Calculated properties

## Ba- and Mo-codoped o-ZrO2 (Pca2₁), Ba at 3.12% and Mo at 3.12% of the cation sublattice, zero external stress, single Zr30BaMoO64 SQS cell, concerted ferroelectric switching by O migration across the cation layers via Pbcm
HSE06 on r2SCAN+rVV10 geometries results
remark: not checked against measurements
ΔE_sw (switching barrier): 146.6 meV per formula unit

## Sc- and P-codoped o-Hf0.5Zr0.5O2 (Pca2₁), Sc at 3.12% and P at 3.12% of the cation sublattice, zero stress, single Hf15Zr15ScPO64 SQS, homogeneous polarization switching via the tetragonal phase
DFT (LDA) results
remark: not checked against measurements; the tetragonal structure is distorted
ΔE_sw (switching barrier): 47.9 meV per formula unit
energy of the switched state relative to the initial state, with the dopant sites unchanged: 0.4 meV per formula unit
spontaneous polarization P_s (half the switched charge along c): 51.0 μC cm⁻²

## polar orthorhombic (Pca21) ZrO2 with N on 1.56% of the anion sites and Cl on 1.56% of the anion sites, stress-free, Zr32O62NCl cell, uniform polarization reversal with oxygen crossing the cation planes, through Pbcm
DFT-r2SCAN results
remark: not checked against measurements
ΔE_sw (switching barrier): 128.9 meV per formula unit
energy of the switched state relative to the initial state, with the dopant sites unchanged: 4.4 meV per formula unit
spontaneous polarization P_s (half the switched charge along c): 65.7 μC cm⁻²

## polar orthorhombic (Pca21) ZrO2 with Zn on 3.12% of the cation sites and Mo on 3.12% of the cation sites, stress-free, one quasi-random Zr30ZnMoO64 cell, uniform polarization reversal with the polar and spacer layers swapping roles
HSE06 on r2SCAN+rVV10 geometries results
remark: not checked against measurements; the band's highest image may be no saddle; may be too low, as this method's own top may lie elsewhere; another path to the same state is lower
ΔE_sw (switching barrier): 20.1 meV per formula unit

## polar orthorhombic ZrO2 (S.G. 29, Pca21), 1.56% O site vacancies, uncompensated, (111) film at -2% biaxial strain, Zr32O63 cell, lowest unconstrained path found for polarization reversal in 32 formula units
HSE06 on r2SCAN+rVV10 geometries results
remark: not checked against measurements; a path that begins at a vacancy wasn't tried
ΔE_sw (switching barrier): 29.5 meV per formula unit

## La- and Nb-codoped o-ZrO2 (Pca2₁), La at 6.25% and Nb at 6.25% of the cation sublattice, (001) layer under equibiaxial strain of 0%, one Zr28La2Nb2O64 special quasi-random cell, domain-wall-free polarization reversal through the tetragonal phase
HSE06 on r2SCAN+rVV10 geometries results
remark: not checked against measurements
ΔE_sw (switching barrier): 21.3 meV per formula unit

## polar orthorhombic (Pca21) HfO2 with Ho on 6.25% of the cation sites and compensating vacancies on 1.56% of the O sites, zero stress, single Hf30Ho2O63 SQS, homogeneous polarization switching via the tetragonal phase
r2SCAN+rVV10 results
remark: not checked against measurements; the tetragonal structure is distorted
ΔE_sw (switching barrier): 67.1 meV per formula unit
energy of the switched state relative to the initial state, with the dopant sites unchanged: 17.6 meV per formula unit
spontaneous polarization P_s (half the switched charge along c): 49.2 μC cm⁻²

## polar orthorhombic (Pca21) Hf0.5Zr0.5O2 with Er on 6.25% of the cation sites and compensating vacancies on 1.56% of the O sites, (001)-oriented film at 0% epitaxial strain, biaxial, one Hf15Zr15Er2O63 special quasirandom structure, uniform switching through the Pbcm phase, oxygen ions passing through the cation planes
HSE06 on r2SCAN+rVV10 geometries results
remark: not checked against measurements
ΔE_sw (switching barrier): 180.1 meV per formula unit

## wurtzite AlN alloyed with Mg and Zr at 16.7% and 16.7% of the cation sites, respectively, (0001) film, equibiaxial strain -3%, one SQS realization (Al32Mg8Zr8N48), lowest unconstrained path found for polarization switching in 48 f.u.
r2SCAN+rVV10 results
remark: not checked against measurements
ΔE_sw (switching barrier): 67.4 meV per formula unit

## wurtzite GaN alloyed with Be and Ge at 4.17% and 4.17% of the cation sites, respectively, zero pressure, single Ga44Be2Ge2N48 SQS realization, uniform (no nucleation or domain walls) switching through the layered hexagonal structure
DFT-PBEsol results
remark: not checked against measurements
ΔE_sw (switching barrier): 457.0 meV per formula unit
energy of the switched state relative to the initial state, with the dopant sites unchanged: -0.6 meV per formula unit
spontaneous polarization P_s (half the switched charge along c): 135.1 μC cm⁻²

## Ca- and Nb-codoped o-HfO2 (Pca2₁), Ca at 3.12% and Nb at 6.25% of the cation sublattice, stress-free, one SQS (Hf29Nb2CaO64), homogeneous switching, polar layers become spacers and spacers become polar
DFT-PBEsol results
remark: not checked against measurements; another path to the same state is lower
ΔE_sw (switching barrier): 80.5 meV per formula unit

## polar orthorhombic (Pca21) Hf0.25Zr0.75O2 with Si on 3.12% of the cation sites, stress-free, one SQS (Zr24Hf7SiO64), homogeneous switching, polar layers become spacers and spacers become polar
DFT-r2SCAN results
remark: not checked against measurements; another path to the same state is lower
ΔE_sw (switching barrier): 51.8 meV per formula unit

## wurtzite AlN alloyed with Ca and Hf at 8.33% and 8.33% of the cation sites, respectively, (0001) film, equibiaxial strain -1%, one SQS realization (Al40Ca4Hf4N48), lowest unconstrained path found for polarization switching in 48 f.u.
DFT-r2SCAN results
remark: not checked against measurements
ΔE_sw (switching barrier): 72.4 meV per formula unit

## wurtzite GaN with Zn on 8.33% of the cation sites and Hf on 8.33% of the cation sites, (0001) film at -2% biaxial strain, one quasi-random Ga40Zn4Hf4N48 cell, uniform polarization reversal through the layered hexagonal structure
DFT-PBEsol results
remark: not checked against measurements
ΔE_sw (switching barrier): 529.1 meV per formula unit
energy of the switched state relative to the initial state, with the dopant sites unchanged: 2.2 meV per formula unit
spontaneous polarization P_s (half the switched charge along c): 136.5 μC cm⁻²

## polar orthorhombic (Pca21) HfO2 with Sc on 12.5% of the cation sites and compensating vacancies on 3.12% of the O sites, (111) layer under equibiaxial strain of -2%, one Hf28Sc4O62 special quasi-random cell, domain-wall-free polarization reversal through the tetragonal phase
DFT-r2SCAN results
remark: not checked against measurements; includes an atom's hop to another site; the tetragonal structure is distorted
ΔE_sw (switching barrier): 58.2 meV per formula unit
energy of the switched state relative to the initial state, with the dopant sites unchanged: 17.3 meV per formula unit
spontaneous polarization P_s (half the switched charge along c): 51.1 μC cm⁻²

## polar orthorhombic (Pca21) HfO2 with Mg on 6.25% of the cation sites and compensating vacancies on 3.12% of the O sites, (111) layer under equibiaxial strain of +2%, one Hf30Mg2O62 special quasi-random cell, domain-wall-free polarization reversal through the tetragonal phase
DFT (LDA) results
remark: not checked against measurements; the tetragonal structure is distorted
ΔE_sw (switching barrier): 28.0 meV per formula unit
energy of the switched state relative to the initial state, with the dopant sites unchanged: -3.3 meV per formula unit
spontaneous polarization P_s (half the switched charge along c): 44.8 μC cm⁻²

## polar orthorhombic (Pca21) Hf0.5Zr0.5O2 with Ba on 6.25% of the cation sites and compensating vacancies on 3.12% of the O sites, (001) film at -2% biaxial strain, one quasi-random Hf15Zr15Ba2O62 cell, lowest unconstrained path found for polarization reversal in 32 formula units
r2SCAN+rVV10 results
remark: not checked against measurements; the path passes a structure below both polar states
ΔE_sw (switching barrier): 10.8 meV per formula unit

## Mg- and Nb-codoped o-Hf0.5Zr0.5O2 (Pca2₁), Mg at 6.25% and Nb at 12.5% of the cation sublattice, zero external stress, single Hf13Zr13Nb4Mg2O64 SQS cell, concerted ferroelectric switching by O migration across the cation layers via Pbcm
DFT (LDA) results
remark: not checked against measurements
ΔE_sw (switching barrier): 143.7 meV per formula unit
energy of the switched state relative to the initial state, with the dopant sites unchanged: 4.6 meV per formula unit
spontaneous polarization P_s (half the switched charge along c): 68.2 μC cm⁻²

## polar orthorhombic (Pca21) Hf0.5Zr0.5O2 with Sr on 3.12% of the cation sites and compensating vacancies on 1.56% of the O sites, (111) film at +3% biaxial strain, one quasi-random Zr16Hf15SrO63 cell, uniform polarization reversal with oxygen crossing the cation planes, through Pbcm
DFT (LDA) results
remark: not checked against measurements
ΔE_sw (switching barrier): 161.5 meV per formula unit
energy of the switched state relative to the initial state, with the dopant sites unchanged: -0.7 meV per formula unit
spontaneous polarization P_s (half the switched charge along c): 72.0 μC cm⁻²

## Y,Gd-codoped polar orthorhombic (Pca2_1) HfO2 with Y on 6.25% and Gd on 6.25% of the cation sites and compensating vacancies on 3.12% of the O sites, stress-free, one SQS (Hf28Y2Gd2O62), homogeneous switching, polar layers become spacers and spacers become polar
DFT-PBEsol results
remark: not checked against measurements
ΔE_sw (switching barrier): 44.8 meV per formula unit
energy of the switched state relative to the initial state, with the dopant sites unchanged: 39.2 meV per formula unit
spontaneous polarization P_s (half the switched charge along c): 42.6 μC cm⁻²

## polar Pca2₁ orthorhombic Hf0.5Zr0.5O2, (011)-oriented film at 0% epitaxial strain, biaxial, one Hf16Zr16O64 special quasirandom structure, uniform switching through the Pbcm phase, oxygen ions passing through the cation planes
HSE06 on r2SCAN+rVV10 geometries results
remark: not checked against measurements
ΔE_sw (switching barrier): 183.1 meV per formula unit

## wurtzite GaN alloyed with Ca and Zr at 8.33% and 8.33% of the cation sites, respectively, (0001) film, equibiaxial strain -2%, one SQS realization (Ga40Ca4Zr4N48), lowest unconstrained path found for polarization switching in 48 f.u.
HSE06 on r2SCAN+rVV10 geometries results
remark: not checked against measurements
ΔE_sw (switching barrier): 95.0 meV per formula unit

## polar orthorhombic (Pca21) HfO2 with In on 6.25% of the cation sites and compensating vacancies on 1.56% of the O sites, biaxially strained (+2%) (001) film, single Hf30In2O63 SQS, coherent polarization reversal by exchange of the polar and nonpolar spacer layers
DFT-r2SCAN results
remark: not checked against measurements
ΔE_sw (switching barrier): 13.9 meV per formula unit
energy of the switched state relative to the initial state, with the dopant sites unchanged: 2.2 meV per formula unit
spontaneous polarization P_s (half the switched charge along c): 41.2 μC cm⁻²

## Sc/H co-substituted polar orthorhombic ZrO2, Sc at 3.12% of the cation sublattice and H at 1.56% of the anion sublattice, no applied stress, one quasirandom Zr31ScO63H supercell, lowest-energy route found for polarity inversion of 32 f.u., path unconstrained
r2SCAN+rVV10 results
remark: not checked against measurements; its saddle is one of uniform reversal
ΔE_sw (switching barrier): 40.8 meV per formula unit

## polar orthorhombic (Pca21) ZrO2 with Lu on 6.25% of the cation sites and compensating vacancies on 1.56% of the O sites, (111) film, equibiaxial strain -2%, one SQS realization (Zr30Lu2O63), lowest unconstrained path found for polarization switching in 32 f.u.
r2SCAN+rVV10 results
remark: not checked against measurements; its saddle is one of uniform reversal
ΔE_sw (switching barrier): 20.7 meV per formula unit

## wurtzite GaN with Zn on 16.7% of the cation sites and Si on 16.7% of the cation sites, (0001) film at 0% biaxial strain, one quasi-random Ga32Zn8Si8N48 cell, uniform polarization reversal through the layered hexagonal structure
DFT (LDA) results
remark: not checked against measurements
ΔE_sw (switching barrier): 557.5 meV per formula unit
energy of the switched state relative to the initial state, with the dopant sites unchanged: 1.8 meV per formula unit
spontaneous polarization P_s (half the switched charge along c): 139.7 μC cm⁻²

## wurtzite AlN with O on 6.25% of the anion sites and compensating vacancies on 2.08% of the cation sites, (0001) film at +1% biaxial strain, Al47N45O3 cell, lowest unconstrained path found for polarization reversal in 48 formula units
DFT (LDA) results
remark: not checked against measurements
ΔE_sw (switching barrier): 80.3 meV per formula unit

## Al- and W-codoped o-HfO2 (Pca2₁), Al at 12.5% and W at 6.25% of the cation sublattice, zero stress, single Hf26Al4W2O64 SQS, homogeneous polarization switching via the tetragonal phase
HSE06 on r2SCAN+rVV10 geometries results
remark: not checked against measurements; the path passes a structure below both polar states; probably an upper bound; the tetragonal structure is distorted
ΔE_sw (switching barrier): 6.0 meV per formula unit

## wurtzite AlN alloyed with Ca and Zr at 8.33% and 8.33% of the cation sites, respectively, film orientation (0001), biaxial strain -3%, one Al40Ca4Zr4N48 SQS, switching path: uniform, via layered hexagonal
r2SCAN+rVV10 results
remark: not checked against measurements
ΔE_sw (switching barrier): 582.2 meV per formula unit
energy of the switched state relative to the initial state, with the dopant sites unchanged: 19.0 meV per formula unit
spontaneous polarization P_s (half the switched charge along c): 138.4 μC cm⁻²

## polar orthorhombic (Pca21) Hf0.5Zr0.5O2 with Sc on 6.25% of the cation sites and W on 3.12% of the cation sites, stress-free, one quasi-random Zr15Hf14Sc2WO64 cell, lowest unconstrained path found for polarization reversal in 32 formula units
DFT (LDA) results
remark: not checked against measurements
ΔE_sw (switching barrier): 42.7 meV per formula unit

## Mg- and Ta-codoped o-ZrO2 (Pca2₁), Mg at 3.12% and Ta at 6.25% of the cation sublattice, no applied stress, one quasirandom Zr29Ta2MgO64 supercell, lowest-energy route found for polarity inversion of 32 f.u., path unconstrained
DFT-PBEsol results
remark: not checked against measurements
ΔE_sw (switching barrier): 35.4 meV per formula unit

## Sr- and Ta-codoped o-Hf0.5Zr0.5O2 (Pca2₁), Sr at 3.12% and Ta at 6.25% of the cation sublattice, no applied stress, one quasirandom Zr15Hf14Ta2SrO64 supercell, lowest-energy route found for polarity inversion of 32 f.u., path unconstrained
HSE06 on r2SCAN+rVV10 geometries results
remark: not checked against measurements
ΔE_sw (switching barrier): 44.0 meV per formula unit